cubic YPdCuSn [F-43m] by DFT (r2SCAN) -> lightness (L*) 82, a* (CIELAB colour) -2, b* 21, C*$_{ab}$ 22